| formula | symmetry | system | functional | result |
|---|---|---|---|---|
| rhombohedral KGaC2O6 | R-3 | - | HSE06 | calculated electronic band gap 5.87 eV |
| monoclinic AlGaIn6N6P2 | Cm | - | SevenNet-0 (machine-learned potential) | θD from elastic constants 310.1 K |
| YNiSn2 | Cmcm | - | MACE-MPA-0 (machine-learned potential) | frequency of the lowest Γ-point optical mode (negative values denote imaginary frequencies) -37.13 1/cm |
| AuFeClBr3 | P1 | - | r2SCAN | magnetic moment per atom 0.00 μB/atom |
| rhombohedral Mg2Sn5S5Se2 | R3m | - | PBEsol | D(E) averaged from about 0.4 eV below to about 0.4 eV above EF 0.077 states/eV per atom |
| HfOS | P213 | -3% uniaxial strain along [001] | r2SCAN | frequency of the lowest Γ-point optical mode (negative values denote imaginary frequencies) 104.9 1/cm; average ε∞ 6.580; static refractive index n(0) averaged over directions 2.565 |
| K3AsP2 | C2/c | +1.6% uniaxial strain along [100], other dimensions held | vdW-DF | calculated direct gap Eg,dir 0.647 eV |
| tetragonal GaPdMn2N | P4/mmm | lattice fixed to that of FePdMn2N | optB88-vdW+SOC | D(E) averaged from about 0.2 eV below to about 0.2 eV above EF 0.725 states/eV per atom; maximum spin magnetic moment on a single atom 2.775 μB; largest absolute orbital contribution to an atom's magnetic moment 0.018 μB |